DFT results

r2SCAN+rVV10 run on KHgI3 (space group Pna21) finished: density = 5.08 g/cm³
r2SCAN run on In3PtY2 (space group #25) finished: density = 8.28 g/cm³
r2SCAN run on glaserite-type thallium molybdate (space group #164) (remark: elastically unstable) finished: density = 6.83 g/cm³
r2SCAN run on Sn2GaTi6 (space group #189) finished: density = 6.02 g/cm³
r2SCAN run on In3ZnAu4Ba2 (space group #115) finished: density = 9.54 g/cm³
r2SCAN run on BaV2O6 (barium metavanadate) (space group #21) finished: density = 3.92 g/cm³
r2SCAN run on Nb3Ag2TeS6 (space group #38) finished: density = 5.70 g/cm³
r2SCAN+rVV10 run on MnYBa3S6 (space group #167) finished: density = 4.43 g/cm³
r2SCAN+U run on FeP4O12 (space group #15) finished: density = 2.75 g/cm³
r2SCAN run on Zn20Fe2U (space group #227) finished: density = 8.09 g/cm³
r2SCAN+rVV10 run on Rb2YInI6 (space group R3) finished: density = 4.11 g/cm³
r2SCAN run on Ga3AuPt4Y2 (space group #115) finished: density = 12.2 g/cm³
r2SCAN run on Pd3ZrHf2 (space group #65) finished: density = 11.6 g/cm³
r2SCAN run on CaTiF6 (space group C2/m) finished: density = 2.47 g/cm³
r2SCAN+rVV10 run on Sn2OF2 (space group #11) (remark: elastically unstable) finished: density = 5.54 g/cm³ [lab value: Sn2OF2 (C2/m): density 5.11 g/cm³ (single crystal, measured density)]
r2SCAN run on Mg2CuF6 (space group #64) finished: density = 3.92 g/cm³
r2SCAN run on CoTmGe2 (space group #63) finished: density = 9.09 g/cm³
r2SCAN run on Ba2CaWO6 (barium calcium tungstate) (space group #87) finished: density = 6.66 g/cm³
r2SCAN run on FeMnCaAs2 (space group #119) (remark: elastically unstable) finished: density = 5.14 g/cm³
r2SCAN run on Pt3PdBa2As4 (space group #115) finished: density = 9.99 g/cm³
r2SCAN+U run on SrW8O24 (space group I-42m) finished: density = 7.19 g/cm³
r2SCAN run on V2TaCsO8 (space group #11) finished: density = 4.39 g/cm³
r2SCAN run on GaCuLa4 (space group #11) finished: density = 6.62 g/cm³
r2SCAN+rVV10 run on Mg3Te2O6Cl2 (space group #12) (remark: elastically unstable) finished: density = 3.71 g/cm³
r2SCAN+U run on Ti2Sr2O5 (space group #123) finished: density = 4.94 g/cm³
r2SCAN run on A15 InNb3 (remark: elastically unstable) finished: density = 8.75 g/cm³
r2SCAN run on Ba4Zn3Ge (space group Pmm2) finished: density = 4.81 g/cm³
r2SCAN run on SrLa12Ni6 (space group Im-3) finished: density = 6.09 g/cm³
r2SCAN+rVV10 run on C4H14Cl2N2O (space group #15) (remark: elastically unstable) finished: density = 1.48 g/cm³
r2SCAN run on SrAu2Ge (space group Cmcm) finished: density = 10.5 g/cm³
r2SCAN+rVV10 run on MnBi4Se7 (space group #8) finished: density = 7.25 g/cm³
r2SCAN+rVV10 run on LaSe2 (space group Pma2) finished: density = 6.35 g/cm³